Simulation summary

According to r2SCAN, MgLaPd2 (#166) has a phonon-limited resistivity at 300 K of 17 μΩ cm.

According to PBEsol, NbW5 (#164) has a phonon-limited resistivity at 300 K of 4 μΩ cm.